MoSi2 (I4/mmm), Si vacancy by r²SCAN (remark: this method missed its lab check on diffusion in compounds; may not be converged with the cell's size) => Ea for diffusion in the a–b plane, formation energy included, stoichiometric material at 300 °C 2.96 eV, c-axis diffusion activation energy Q, E_f + Em, stoichiometric composition at 300 °C 3.68 eV
surface Si vacancy on Si-terminated WSi₂(112) (C11b phase), surface atoms displaced to the lowest-energy structure found in the as-cut cell by r²SCAN (remark: this method missed its lab check on pure metals' adatoms; may depend on the cell's size; this form of the face wouldn't be stable in equilibrium; may not be converged with the cell's size) => E_f + Em, diffusion ∥ [11-1], stoichiometric, 300 °C 1.97 eV, diffusion activation energy normal to [11-1], including the defect formation energy, for the stoichiometric crystal at 300 °C 1.23 eV